First-principles data

InAl6P7 [#160] was studied in DFT-r2SCAN, where its harmonic average of the effective mass of holes over crystal directions equals 0.413 m₀.